Calculated properties

When ZrIBr2 (space group Ama2, #40) is calculated with vdW-DF-cx, the formation energy is -1.80 eV per atom.

We ran TM on Au4Al3 (space group I4/mmm, #139) and found that its formation energy is -0.31 eV per atom.

When In2Ga4AsP3Bi2 (space group C2) is calculated with HSE06, the formation energy is -0.21 eV per atom.

When AgMg2BO4 (space group I-42m, #121) is calculated with HSE06, the formation energy is -2.14 eV per atom.

We ran r2SCAN on Cd6SeS3Te2 (space group C2, #5) and found that its formation energy is -0.70 eV per atom.

We ran r2SCAN+D3(BJ)-ATM on ZnHfO3 (space group R3c, #161) and found that its formation energy is -2.89 eV per atom.

We ran PBEsol on BaZnOTe (space group P63mc) and found that its formation energy is -1.66 eV per atom.

When RbInSbH (space group P3m1, #156) is calculated with WC, the formation energy is -0.27 eV per atom.

We ran PBEsol+D3(BJ)-ATM on L21 HfPd2Sn and found that its formation energy is -0.79 eV per atom.

When PtAu2Zn (space group P4/mmm, #123) is calculated with r2SCAN, the formation energy is -0.26 eV per atom.

When PtNi2Cu3 (space group P-6m2, #187) is calculated with PBEsol, the formation energy is 0.03 eV per atom.

When V3Zn (space group Cmmm, #65) is calculated with MS-B86bl, the formation energy is -0.04 eV per atom.

When In3GaAlP5 (space group Cm) is calculated with LDA (remark: doubtful: it includes the strain energy of another functional's geometry), the formation energy is -0.32 eV per atom.

We ran HSE06+D3(BJ) on Sn3TeSe5 (space group P3m1, #156) and found that its formation energy is -0.38 eV per atom.

We ran HSE06 on Co2Cu5Ni (space group P2/m, #10) (remark: doubtful: the cell isn't fully relaxed) and found that its formation energy is 0.00 eV per atom.

When hexagonal CoNiP (space group P-62m) is calculated with r2SCAN, the formation energy is -0.43 eV per atom.

We ran LDA on NbRh2Al (space group Fm-3m, #225) and found that its formation energy is -0.63 eV per atom.

We ran r2SCAN on Ba2TaNbO7 (space group Cm, #8) and found that its formation energy is -3.12 eV per atom.

When CdHgZn2Te4 (space group P-4m2, #115) is calculated with PBEsol+D3, the formation energy is -0.16 eV per atom.

We ran r2SCAN+SOC on HfZrLiAg (space group P4mm) and found that its formation energy is -0.01 eV per atom.

When ZrWGe2Si2 (space group C2/m, #12) is calculated with r2SCAN, the formation energy is -0.16 eV per atom.

When K2PtS2 (space group Immm, #71) is calculated with PBEsol, the formation energy is -0.98 eV per atom.

When BaHgO2 (space group P63/mmc, #194) is calculated with r2SCAN, the formation energy is -1.78 eV per atom.

We ran r2SCAN+D3(BJ) on Sr2CuInO3Te (space group P4/nmm, #129) (remark: doubtful: it includes the strain energy of another functional's geometry) and found that its formation energy is -2.02 eV per atom.